Computed values

At the rev-vdW-DF2 level, CH3CHCH2 adsorbed on N-terminated ε-TaN(10-11) shows a vibrational zero-point energy change accompanying adsorption of 0.01 eV, a q_ads (Bader) of -0.80 e, an adsorption-induced work function shift Δφ for a surface area of 1.12 nm² per adsorbate of -0.40 eV and a maximum harmonic vibrational wavenumber of the adsorbate of 3029 1/cm.